Simulation summary

At the rev-vdW-DF2 level, CCHCHCC* → CHCC* + CHC* on Cu(111) shows a stretched C–C distance of the dissociating bond in the transition state of 2.19 Å, an imaginary frequency of the transition state (magnitude, rigid slab) of 335 cm⁻¹, a net QTAIM charge on the adsorbate in the transition state of -1.35 e and a ZPE(TS) − ZPE(reactant state) of -0.12 eV. According to rev-vdW-DF2, the reaction C2H5* → CH3* + CH2* on Al-terminated NiAl(100) has a stretched C–C distance of the dissociating bond in the transition state of 2.16 Å, an imaginary frequency of the transition state (magnitude, rigid slab) of 519 cm⁻¹, a net QTAIM charge on the adsorbate in the transition state of -1.25 e and a ZPE(TS) − ZPE(reactant state) of -0.12 eV.